DFT results

When Au5ZnGa (Cmcm) is calculated with r²SCAN, from the Fermi surface, the mean plasma frequency is 6.47 eV.

When Cu3AsSe4 (I-42m) is calculated with r²SCAN+rVV10, from the Fermi surface, the mean plasma frequency is 1.89 eV.

When CaLa4N4 (I4/m) is calculated with r²SCAN, from the Fermi surface, the mean plasma frequency is 2.53 eV.

When B2 NiAl (Pm-3m) is calculated with r²SCAN, from the Fermi surface, the mean plasma frequency is 7.34 eV.

We ran r²SCAN, from the Fermi surface on DyAgSi (P-62m) and found that its mean plasma frequency is 1.42 eV.

When ZrGe (Pm-3m) is calculated with r²SCAN, from the Fermi surface, the mean plasma frequency is 5.49 eV.

When Pt3Pb2Te2 (Pmmn) is calculated with r²SCAN+rVV10, from the Fermi surface, the mean plasma frequency is 3.14 eV.

We ran r²SCAN, from the Fermi surface on Ag2CdZn (P4/mmm) and found that its mean plasma frequency is 8.51 eV.

When LaRu2Ge2 (I4/mmm) is calculated with r²SCAN+rVV10, from the Fermi surface, the mean plasma frequency is 4.05 eV.

We ran r²SCAN, from the Fermi surface on HfRu (Fd-3m) and found that its mean plasma frequency is 5.99 eV.

When HfFeGe (P-62m) is calculated with r²SCAN, from the Fermi surface, the mean plasma frequency is 2.28 eV.

We ran r²SCAN, from the Fermi surface on Ba4SI3 (P2/c) and found that its mean plasma frequency is 2.29 eV.

When Co2Ga3 (P-3m1) is calculated with r²SCAN, from the Fermi surface, the mean plasma frequency is 4.75 eV.

When LuNiGa2 (Cmcm) is calculated with r²SCAN, from the Fermi surface, the mean plasma frequency is 4.23 eV.

When Sc3TlB (Pm-3m) is calculated with r²SCAN, from the Fermi surface, the mean plasma frequency is 2.89 eV.

When Bi4GaTe7 (P-3m1) is calculated with r²SCAN+rVV10, from the Fermi surface, the mean plasma frequency is 1.16 eV.

We ran r²SCAN, from the Fermi surface on MgTi3 (P63/mmc) and found that its mean plasma frequency is 1.89 eV.

We ran r²SCAN, from the Fermi surface on orthorhombic CaVO3 (Pnma) and found that its mean plasma frequency is 2.21 eV.

When Sr4GaSi3 (Pmm2) is calculated with PBEsol, from the Fermi surface, the mean plasma frequency is 2.20 eV.

When La3PbC (Pm-3m) is calculated with r²SCAN+rVV10, from the Fermi surface, the mean plasma frequency is 2.94 eV.

When YAl3Ge3 (R-3) is calculated with r²SCAN, from the Fermi surface, the mean plasma frequency is 1.62 eV.

We ran r²SCAN+rVV10, from the Fermi surface on KRh2As2 (I4/mmm) and found that its mean plasma frequency is 3.45 eV.

When Sc3Pt2 (P4/mbm) is calculated with r²SCAN+rVV10, from the Fermi surface, the mean plasma frequency is 2.80 eV.

We ran r²SCAN+rVV10, from the Fermi surface on Nb3Ge2 (P4/mbm) and found that its mean plasma frequency is 3.71 eV.

We ran r²SCAN+rVV10, from the Fermi surface on In3Se2 (R-3m) and found that its mean plasma frequency is 3.77 eV.

We ran r²SCAN, from the Fermi surface on Ni2Se (P4/nmm) and found that its mean plasma frequency is 4.51 eV.

We ran r²SCAN, from the Fermi surface on ZrCoGe (Pnma) and found that its mean plasma frequency is 2.32 eV.

When Ti4Ir3 (P-1) is calculated with r²SCAN, from the Fermi surface, the mean plasma frequency is 2.58 eV.

We ran r²SCAN, from the Fermi surface on C14 VBe2 and found that its mean plasma frequency is 2.87 eV.

When Hg3AsF6 (P-31m) is calculated with r²SCAN+rVV10, from the Fermi surface, the mean plasma frequency is 5.86 eV.

When Rh2In2Sn (P-3m1) is calculated with r²SCAN+rVV10, from the Fermi surface, the mean plasma frequency is 5.41 eV.

When Mg4CuIn (I422) is calculated with r²SCAN, from the Fermi surface, the mean plasma frequency is 6.42 eV.